Computed values

At the v2-sregTM level, GeSn4C in Cm (1.5 GPa) shows a density of states within about 0.2 eV of the Fermi energy of 0.131 states/eV per atom.

At the HSE12s level, Mg4Pt3AuGa2 in C2 ((001)-plane biaxial strain: +3%) shows a density of states within about 0.2 eV of the Fermi energy of 0.262 states/eV per atom, an energy relative to the unstrained structure of 16.13 meV/atom and a mean in-plane normal stress in the tension-positive convention of 4.749 GPa.

According to hybrid DFT (HSE06), HfTiN in P4/nmm has a density of states within about 0.2 eV of the Fermi energy of 0.336 states/eV per atom.

According to MS-PBEl, CaRu2Sb2 in I4/mmm has a density of states within about 0.2 eV of the Fermi energy of 0.338 states/eV per atom.

At the r2SCAN-L level, Hf3C2P in P-3m1 shows a density of states within about 0.2 eV of the Fermi energy of 0.185 states/eV per atom.

At the DFT (PBEsol) level, RuRh in I41/amd shows a density of states within about 0.2 eV of the Fermi energy of 1.194 states/eV per atom, a mean Fermi velocity ⟨v_F⟩ of 5.058 10⁵ m/s, an unscreened plasma energy averaged over polarisation directions of 8.742 eV, a ħω_p,ab of 9.003 eV, a Drude ħω_p (c-axis component) of 8.194 eV and a (ρλ)_avg over directions of 4.025 10⁻¹⁶ Ω m².

According to optB88-vdW, ordered Hf3Te0.5Se1.5 in Amm2 ((001)-plane biaxial strain: +0.5%) has a density of states within about 0.2 eV of the Fermi energy of 0.367 states/eV per atom.

According to AM05, Ti2MnVPt4 in Cmmm (remark: doubtful) has a density of states within about 0.2 eV of the Fermi energy of 0.970 states/eV per atom, a DOS spin polarization near E_F of -19.28 % and a maximum site-projected spin moment of 3.318 μB.

According to BLYP, Ta2Ru3IrAl2 in P4mm has a density of states within about 0.2 eV of the Fermi energy of 0.525 states/eV per atom.

At the HISS level, PrYO2 in R-3m shows a density of states within about 0.2 eV of the Fermi energy of 0.151 states/eV per atom, a DOS spin polarization near E_F of -0.95 % and a maximum site-projected spin moment of 1.919 μB.

According to DFT (PBEsol), Cu2Si in P4/nmm (at the lattice parameters of Ni2Si) has a density of states within about 0.2 eV of the Fermi energy of 0.274 states/eV per atom, an unscreened plasma energy averaged over polarisation directions of 8.941 eV, a ħω_p,ab of 9.710 eV, a Drude ħω_p (c-axis component) of 7.159 eV, a (ρλ)_avg over directions of 6.822 10⁻¹⁶ Ω m² and a resistivity–mean free path product in the basal plane of 5.831 10⁻¹⁶ Ω m².

At the DFT (r2SCAN) level, YPt2Ge2 in I4/mmm shows a density of states within about 0.2 eV of the Fermi energy of 0.482 states/eV per atom.

According to TPSS, LiLaAg2 in R-3m has a density of states within about 0.2 eV of the Fermi energy of 0.689 states/eV per atom and a mean Fermi velocity ⟨v_F⟩ of 4.355 10⁵ m/s.

According to HISS, BaIrNiCu in R3m has a density of states within about 0.2 eV of the Fermi energy of 0.241 states/eV per atom, a mean Fermi velocity ⟨v_F⟩ of 6.390 10⁵ m/s, a VRH shear modulus G of 31.43 GPa, a Young's modulus E in the Hill approximation of 84.27 GPa, an elastic stiffness coefficient c11 of 220.7 GPa and an elastic stiffness coefficient c12 of 84.31 GPa.

At the DFT (r2SCAN) level, Sc2HfCu in P4/mmm shows a density of states within about 0.2 eV of the Fermi energy of 1.021 states/eV per atom, a mean Fermi velocity ⟨v_F⟩ of 2.797 10⁵ m/s, an unscreened plasma energy averaged over polarisation directions of 3.835 eV, a ħω_p,ab of 4.190 eV, a Drude ħω_p (c-axis component) of 3.000 eV and a (ρλ)_avg over directions of 11.58 10⁻¹⁶ Ω m².

At the DFT-LDA level, Sr2Pt2Al in Immm (on the lattice of Sr2Pt2Sn) shows a density of states within about 0.2 eV of the Fermi energy of 0.450 states/eV per atom.

According to HSEsol, TaSiAs in P4/nmm has a density of states within about 0.2 eV of the Fermi energy of 0.239 states/eV per atom.

According to HSE03+SOC, CaLaAuCu in P3m1 (on the lattice of CaLaIrCu) has a density of states within about 0.2 eV of the Fermi energy of 0.735 states/eV per atom and a mean Fermi velocity ⟨v_F⟩ of 3.144 10⁵ m/s.

At the DFT (PBEsol) level, LaNi3Si in P4mm (at the lattice parameters of LaPd3Si) shows a density of states within about 0.2 eV of the Fermi energy of 0.857 states/eV per atom, an unscreened plasma energy averaged over polarisation directions of 3.394 eV, a ħω_p,ab of 3.054 eV, a Drude ħω_p (c-axis component) of 3.989 eV, a (ρλ)_avg over directions of 14.93 10⁻¹⁶ Ω m² and a resistivity–mean free path product in the basal plane of 16.97 10⁻¹⁶ Ω m².

According to hybrid DFT (HSE06), BePbSb2 in I-42d ((100)-plane biaxial strain: +2%) has a density of states within about 0.2 eV of the Fermi energy of 0.037 states/eV per atom, an energy relative to the unstrained structure of 5.522 meV/atom and a mean in-plane normal stress in the tension-positive convention of 1.497 GPa.

According to HISS+SOC, Ge3Al5 in Cmmm (remark: doubtful: it relaxed to a cell whose proportions differ from the given one's by over 8%) has a density of states within about 0.2 eV of the Fermi energy of 0.312 states/eV per atom.

According to DFT-LDA, Ca3AlO in Pm-3m has a density of states within about 0.2 eV of the Fermi energy of 0.742 states/eV per atom.

At the DFT-LDA level, 1T-TiS2 in P-3m1 (-2% uniaxial strain along [11-20]) shows a density of states within about 0.2 eV of the Fermi energy of 0.245 states/eV per atom, a mean Fermi velocity ⟨v_F⟩ of 4.057 10⁵ m/s, an energy relative to the unstrained structure of 3.540 meV/atom and an applied uniaxial stress (σ > 0 for tension) of -3.176 GPa.

At the MS0 level, YCu4Zn2 in I4/mmm ((001)-plane biaxial strain: +0.75%) shows a density of states within about 0.2 eV of the Fermi energy of 0.452 states/eV per atom.